Calculated properties

| formula | symmetry | system | experiment | functional | result |
|---|---|---|---|---|---|
| La₂CuGaO₆ | R32 | (011̄8) slab | - | r2SCAN+U | ionization potential 6.3 eV |
| PtGaTaTe₅ | P3̄m1 | - | - | r2SCAN+rVV10 | formation energy -0.4 eV/atom |
| La2ScAlO6 | P21/c | - | - | DFT (r2SCAN) | volume 12 Å³/atom |
| CaFe₈As₂₄ | Pm3̄ | - | - | DFT (r2SCAN) | volume 17 Å³/atom |
| MnFeF6 | C2/c | - | - | r2SCAN+U | density 2.69 g/cm³; energy above competing phases 43 meV/atom |
| CdTh₃Pa₂Te₄ | P4/mmm | no spin | - | r2SCAN+rVV10 | calculated band gap 0.0 eV |
| Ge₂TaO₆ | P2₁/c | - | - | DFT (r2SCAN) | volume 10 Å³/atom |
| Fe₂MoO₆ | C222 | - | - | r2SCAN+U | shear modulus 67 GPa; Young's modulus 171 GPa |
| Ag₂Cu₂O₃ | I4₁/amd | - | - | r2SCAN+U | density 6.99 g/cm³; energy above competing phases -1 meV/atom |
| YCo₃Ti₂N₄ | P2₁/m | - | - | DFT (r2SCAN) | formation energy -1.1 eV/atom |
| ErMnSi | P4/nmm | - | - | DFT (r2SCAN) | energy above competing phases -6 meV/atom; states at Fermi level 0.54 per eV per atom |
| Zr₃Nb₂Sn₂As | P4/mmm | - | - | DFT (r2SCAN) | bulk modulus 128 GPa |
| ZrVSbO₇ | Pnma | - | - | r2SCAN+rVV10 | formation energy -2.6 eV/atom |
| Al2O3 | Cc | - | Al2O3 (rhombohedral, R-3c): formation enthalpy -1675.7 kJ/mol (298 K) | DFT (r2SCAN) | formation energy -3.2 eV/atom |
| Tl₄O₂(CO₂) | P3̄m1 | - | - | DFT (r2SCAN) | formation energy -0.9 eV/atom |
| Na₃NbO₄ | I4̄2m | - | - | DFT (r2SCAN) | formation energy -2.4 eV/atom |